DFT results

| compound | case | theory | remark | result |
|---|---|---|---|---|
| CH4 on the bare GaAs(110) surface | non-dissociative adsorption, θ = 0.74 nm⁻² | ωB97M-V//r2SCAN+rVV10 | the same calculation in r2SCAN+rVV10 missed its lab check | adsorbate binding energy Eb (more negative = stronger binding) -0.22 eV |
| gas-phase reaction BMe2(tBu) → BHMe2 + Me2C=CH2 | - | ωB97M(2)//PBE0-D3(BJ) | the same calculation in ωB97M-V missed its lab check | single-step barrier height in enthalpy at 298 K 137.5 kJ/mol |
| first transition state in the aqueous oxidation of the Si-Ge bond of Si(SiH3)2(OH)-GeH3 (a cluster model of SiGe) by peracetic acid | 3 further explicit waters, etchant at 1 mol/L, multistep oxidation; at this point: Si-O forms and 2 H transfers | B3LYP-D4/C-PCM | - | Si–Ge(leaving group) distance 2.467 Å; imaginary frequency (absolute value) 77 cm⁻¹; bond-forming Si–O distance 2.188 Å; bond angle between the attacking and departing groups 174 deg |
| In-Ga-Zn oxide (amorphous, 1:3:2 metal atomic ratio) | O atom (bonded to 3 Ga and 1 Zn; 3.21 Å from the defect) at interstitial H (charge +1; as a hydroxyl; nearest metals Zn at 2.4 Å, Zn at 2.5 Å, In at 2.6 Å, Ga at 2.6 Å and In at 2.7 Å) | HSE06 on r2SCAN geometries | such values missed their lab check; a learned potential made the glass | nuclear quadrupole coupling constant C_Q of ¹⁷O 2.06 MHz |